Computed values

At the the Wannier-Mott model (on r2SCAN's masses and permittivity) level, CaLaThB3N6 (P-1) (remark: by the Wannier-Mott model) shows a computed exciton binding energy included in the optical gap of 0.23 eV. According to the Wannier-Mott model (on r2SCAN's masses and permittivity), InGaS3 (Cc) (remark: by the Wannier-Mott model) has a computed exciton binding energy included in the optical gap of 0.09 eV. According to the Wannier-Mott model (on r2SCAN's masses and permittivity), Ga3AlN4 (P63mc) (remark: by the Wannier-Mott model) has a computed exciton binding energy included in the optical gap of 0.08 eV. At the the Wannier-Mott model (on r2SCAN's masses and permittivity) level, defect stannite ZnGa2Se4 (remark: by the Wannier-Mott model) shows a computed exciton binding energy included in the optical gap of 0.03 eV.